First-principles data

compound  symmetry  case  functional  remark  relaxation energy (charge +1, from the geometry of charge 0) [eV]  Huang Rhys factor (charge +1, from the geometry of charge 0)  effective phonon energy (charge +1, along the +1/0 configuration coordinate) [meV]  relaxation energy (charge 0, from the geometry of charge +1) [eV]  Huang Rhys factor (charge 0, from the geometry of charge +1)  effective phonon energy (charge 0, along the +1/0 configuration coordinate) [meV]
IGZO  P2/m  substitutional antimony on the gallium site, cation-ordered structure, total magnetic moment 1 μB for q = +1 and 0 μB for q = 0  HSE06  one charge is never the lowest (negative U); such values missed their lab check  1.14  41  24  0.89  29  25